Computed values

Calculations on tantalum tin carbide (TaSnC2) (P63mc) (pressure: 5 GPa) with PET-OMAD-S (machine-learned potential) yield a volume per atom of 14.5 Å3/atom.